First-principles data

crystal	space group	functional	modulus of rigidity [GPa]	Young modulus [GPa]
MoPt2-type VPt2	-	r²SCAN	119	306
Ni9SiSb2	P4/mmm	r²SCAN	82	217
Ba8Bi4O3	I4/mmm, No. 139	r2SCAN+rVV10	15	40
KNdTe2	R-3m, No. 166	r2SCAN+rVV10	19	47